Simulation summary

1. tetragonal BiOCl (P4/nmm): HSE06+D3 theoretical minimum direct energy gap 4.19 eV, mass density 8.03 g/cm^3, formation energy with respect to competing phases -121 meV per atom; vs measured: smallest direct gap 3.5 eV (298 K, optical absorption), density 7.72 g/cm³ (bismoclite)
2. BeBaB2O5 (P2_1, no. 4): HSE theoretical minimum direct energy gap 4.22 eV
3. CdK2SiS4 (I-42m, no. 121): HSEsol theoretical minimum direct energy gap 4.22 eV, mass density 3.07 g/cm^3, formation energy with respect to competing phases 27 meV per atom
4. GaCuGe2N4 (I-4, no. 82): r2SCANh theoretical minimum direct energy gap 1.62 eV, mass density 6.30 g/cm^3, formation energy with respect to competing phases 59 meV per atom
5. Na4SiSe4 (Pnma, no. 62): r2SCANh theoretical minimum direct energy gap 3.38 eV, theoretical fundamental gap including spin–orbit effects 3.37 eV, mass density 3.09 g/cm^3, formation energy with respect to competing phases 8 meV per atom
6. TeSe (P1, no. 1): HSE theoretical minimum direct energy gap 1.12 eV; vs measured: Se0.5Te0.5 (alloy, P3121): optical gap 0.75 eV (approximate, nominal composition, optical absorption)
7. SnMgO3 (R32, no. 155): r2SCANh theoretical minimum direct energy gap 4.11 eV, mass density 5.70 g/cm^3, formation energy with respect to competing phases 24 meV per atom
8. TiKRbSe3 (Cmcm, no. 63): HSE theoretical minimum direct energy gap 2.13 eV
9. B2PN (I-42d, no. 122): HSE theoretical minimum direct energy gap 3.33 eV
10. Be2LaH7 (R-3, no. 148): HSE theoretical minimum direct energy gap 4.25 eV
11. AgSbCl6 (R-3, no. 148): HSE theoretical minimum direct energy gap 2.21 eV
12. MgTeO3 (P6_322, no. 182): HSE theoretical minimum direct energy gap 4.81 eV
13. NpBa2NaO6 (Fm-3m, no. 225): HSE theoretical minimum direct energy gap 3.15 eV
14. ZrIBr2 (Amm2, no. 38): HSEsol theoretical minimum direct energy gap 1.07 eV, mass density 4.34 g/cm^3, formation energy with respect to competing phases 4 meV per atom
15. Rb2CuInI6 (P21/c): HSE theoretical minimum direct energy gap 1.10 eV
16. KLu2PS2 (R-3m): HSE theoretical minimum direct energy gap 2.58 eV